Calculated properties

[rev-vdW-DF2] 3-layer WS2 slab in the AbA-CaC-AcA stacking configuration, site order: bottom to top, uppercase = anion (remark: not checked against measurements; this method probably binds layers somewhat too strongly): interlayer E_bind (per interface) = 22.60 meV Å⁻²